Simulation summary

1. W2Mo2Se6TeS (space group P3m1): rVV10 (remark: doubtful: it includes the strain energy of another functional's geometry) energy of mixing from WMoSe3Te and WMoSe3S in the P3m1 structure 6.310 meV/atom